crystal & space group & system & functional & remark & result & experiment \\
\hline
orthorhombic Ag1 Se2 Tm1 & P212121 & silver self-interstitial & r2SCAN with HSE06 band edges & 4f levels left out & transition level above valence band (+1/0) 2.01 eV; transition level below conduction band (+1/0) 0.04 eV & - \\
baddeleyite (zirconia) & - & niobium–hydrogen complex (Nb_Zr–H_i) & r2SCAN & - & transition level above valence band (+2/+1) 3.03 eV; transition level above valence band (+1/0) 2.69 eV; transition level above valence band (0/-1) 3.58 eV; transition level above valence band (-1/-2) 4.07 eV & - \\
monoclinic Bi10 Mo3 O24 & C2 & niobium replacing molybdenum, crystallographic site 4c, frac. coords. [0.13, 0.96, 0.93] & DD-RSH-CAM & - & transition level above valence band (+1/-1) 1.39 eV; transition level below conduction band (+1/-1) 3.19 eV & - \\
orthorhombic Ga2O3 (gallium oxide) & Pbcn & nitrogen replacing oxygen, Wyckoff position 8d at (0.15, 0.39, 0.4) & HSE06 & further charges may be stable & transition level above valence band (+3/+1) 1.43 eV; transition level below conduction band (+3/+1) 2.86 eV; transition level above valence band (+1/0) 1.85 eV; transition level below conduction band (+1/0) 2.44 eV; transition level above valence band (0/-1) 2.19 eV; transition level below conduction band (0/-1) 2.10 eV & Ga2O3 (β, C2/m): defect level above the valence band 0.165 eV (film, for N, acceptor) \\
monoclinic Ba2 O7 Si2 Zn1 & C2/c & lithium replacing zinc & r2SCAN with HSE06 band edges & further charges may be stable & transition level above valence band (0/-1) 1.53 eV; transition level below conduction band (0/-1) 4.39 eV & - \\
Ag2InGaSe4 & I-4 & Er on Ag's site, site 2a at 0 0 0 & HSE06 & further charges may be stable; 4f levels left out & transition level above valence band (+2/+1) 1.14 eV; transition level below conduction band (+2/+1) 0.05 eV; transition level above valence band (+1/0) 1.17 eV; transition level below conduction band (+1/0) 0.01 eV & - \\
tetragonal ThNBr (thorium nitride bromide) & P4/nmm & nitrogen-on-bromine antisite defect & r2SCAN+rVV10 with HSE06 band edges & further charges may be stable & transition level above valence band (+4/+3) 0.55 eV; transition level below conduction band (+4/+3) 3.08 eV; transition level above valence band (+3/+2) 0.66 eV; transition level below conduction band (+3/+2) 2.97 eV; transition level above valence band (+2/+1) 0.93 eV; transition level below conduction band (+2/+1) 2.70 eV & - \\
monoclinic Li2O2 (lithium peroxide) & C2/m & hydrogen interstitial & r2SCAN with HSE06 band edges & further charges may be stable & transition level above valence band (0/-1) 2.21 eV; transition level below conduction band (0/-1) 2.69 eV & - \\
monoclinic Se1 Te2 Zn3 & Cc & nitrogen replacing selenium & r2SCAN+rVV10 with HSE06 band edges & - & transition level above valence band (0/-1) 0.06 eV; transition level below conduction band (0/-1) 2.17 eV & - \\
tetragonal Ag1 Al1 Hg2 Te4 & I-42m & silver-on-mercury antisite defect & r2SCAN+rVV10 with HSE06 band edges & - & transition level above valence band (0/-1) 0.05 eV; transition level below conduction band (0/-1) 0.92 eV & - \\
orthorhombic Al1 O4 Si1 Tl1 & Pnma & lead replacing thallium & r2SCAN with HSE06 band edges & further charges may be stable & transition level above valence band (+1/0) 3.66 eV; transition level below conduction band (+1/0) 1.17 eV & - \\
stannite Cu2ZnGeS4 & I-42m & Zn vacancy & r2SCAN with HSE06 band edges & further charges may be stable & transition level above valence band (-1/-2) 0.28 eV; transition level below conduction band (-1/-2) 1.36 eV & - \\